Calculated properties

## AgSe (space group Pa-3, #205), (210) slab
r²SCAN results
surface energy per unit area: 0.37 J/m²

## CaIn2NbTi2 (space group P4/mmm, #123), (001) slab
GGA-PBEsol results
surface energy per unit area: 1.05 J/m²

## Cs4Te2Se3S (space group Pm), (001) surface
r²SCAN+rVV10 results
surface energy per unit area: 0.33 J/m²

## Ca3GeMg6Si3Sn (space group P6_3, #173), (10-14) slab
r²SCAN results
remark: may be polar
surface energy per unit area: 0.99 J/m²

## La6Te8Tl (space group Fm-3m, #225), (100) slab
r²SCAN+rVV10 results
surface energy per unit area: 0.51 J/m²

## AlIrTa (space group Cmcm, #63), (110) slab
r²SCAN results
surface energy per unit area: 2.27 J/m²

## ORb4 (space group I4/mmm, #139), (114) slab
r²SCAN+rVV10 results
surface energy per unit area: 0.17 J/m²

## SnSeS (space group P-3m1), (01-14) surface
r²SCAN+rVV10 results
surface energy per unit area: 0.38 J/m²

## Ga2LiNb (space group P4/mmm, #123), (100) slab
r²SCAN results
surface energy per unit area: 1.39 J/m²

## Bi3V3O11 (space group R-3), (11-20) surface
r²SCAN results
surface energy per unit area: 0.62 J/m²

## Mg2ZnN2 (space group P63/mmc), (21-30) surface
r²SCAN results
surface energy per unit area: 1.57 J/m²

## marcasite-type ruthenium diarsenide (space group Pnnm, #58), (010) slab
r²SCAN results
surface energy per unit area: 1.44 J/m²

## chalcopyrite BeP2Si, (101) slab
r²SCAN+rVV10 results
surface energy per unit area: 1.44 J/m²

## CaCo2Ni2 (space group I4/mmm, #139), (101) slab
r²SCAN results
surface energy per unit area: 1.40 J/m²

## BaKNb2O6 (space group Fm-3m, #225), (311) slab
r²SCAN results
surface energy per unit area: 1.22 J/m²

## LuTe2Tl (space group R-3m, #166), (0001) slab, alternate slab termination
r²SCAN+rVV10 results
remark: may be polar
surface energy per unit area: 0.71 J/m²